DFT results

In3PAs2 (Imm2), +0.8% biaxial strain in the (001) plane / GFN1-xTB (tight binding) / energy relative to the unstrained cell 0.579 meV/atom / mean in-plane stress, positive in tension 0.424 GPa
LaY5Sb6 (C2/m), +3% shear strain between [100] and [010] / PET-OMat-S (machine-learned potential) / energy relative to the unstrained cell 2.621 meV/atom / shear stress 0.916 GPa